[DFT (r2SCAN)] TiThO₄ (I4₁/amd): formation enthalpy = -3.73 eV per atom
[DFT (r2SCAN)] AgCa₃Li₂Sb₃ (Amm2): formation enthalpy = -1.01 eV per atom